Simulation summary

Compound  Symmetry  System  Functional  Remark  Result  lab value
GeAsSe  -  neutral germanium-site vacancy (site 2 of 2) in a sheet, 24 atoms per supercell  DFT (PBE)  -  computed maximum gap around the Fermi energy 0.754 eV; computed gap between the highest occupied and lowest unoccupied levels 0.754 eV  -
orthorhombic RuCo₂IrSi₈  Cmmm, No. 65  -  DFT (PBEsol)  -  average volume per atom 13.7 Å³ per atom  -
zinc-blende indium phosphide(1 1 0)  -  slab thickness = 8.4 Å  DFT (r2SCAN)  doubtful: it includes the strain energy of another functional's geometry  surface formation energy 0.71 J/m^2  surface energy 0.86 J/m² (single crystal, (110) face, indentation bend fracture)
trigonal ordered Si₀.₅Ge₀.₂₅Sn₀.₂₅  P3m1, No. 156  -  DFT (r2SCAN)  -  ΔEf 0.14 eV per atom  -